Simulation summary

When amorphous indium gallium zinc oxide (In:Ga:Zn = 2:1:2 in atomic ratio) with interstitial oxygen (where the defect of charge 0 is a peroxide species, each O coordinated to Ga and In, the first at 2.05 and 2.24 Å, the second at 1.91 and 2.21 Å, respectively) is calculated with r²SCAN (remark: a learned potential made the glass; not checked against measurements, and a related check on crystals missed; a single hole may be bound too weakly; one site in one model), the U_eff is -0.03 eV.